Calculated properties

| crystal | method | remark | reversible work per unit area to separate the interface into two free surfaces [J/m²] | work of adhesion W$_{ad}$ (at most 2γ_metal) [J/m²] | Young–Dupré contact angle [deg] |
|---|---|---|---|---|---|
| Ti (0001) coating on YF$_{3}$ (111) | r²SCAN+rVV10 | this method failed a lab check: a work of adhesion's change between two substrates | 1.28 | 1.28 | 118 |